DFT results

V5Pd7 (C2/m), neutral Pd-on-V antisite (next to 8 Pd and 4 V), 36-atom cell / PBEsol / N(E) within ~0.4 eV of EF: 0.971 states/eV per atom / spin polarisation near the Fermi level: 0.68 % / net spin magnetic moment per cell: 0.931 Bohr magnetons / maximum atom-resolved spin moment: 0.310 Bohr magnetons
delta-WN (P-6m2), As substituting for W, 1 in 18 / PBEsol / N(E) within ~0.4 eV of EF: 0.487 states/eV per atom
stannite Cu2HgGeS4 (I-42m), Pt substituting for Hg, 1 in 4 / BEEF-vdW / ΔE_sub: 0.6 eV
Ca2YAgSe4 (P2/m) / r2SCAN / θD from the mean sound velocity: 278.0 K